Computed values

r2SCAN+rVV10 gives bare θ-TaN(0001), ending in Ta (remark: the program warned about an electronic state; the slab's magnetism may be an artefact) a work function Φ of 5.22 eV.
r2SCAN+rVV10 gives single Rh atom on free-standing monolayer 1H-MoTe₂ with one Te of the top layer substituted by O (where it lands from above) (remark: this method missed its lab check) an out-of-plane position relative to the sheet centre plane of 2.02 Å.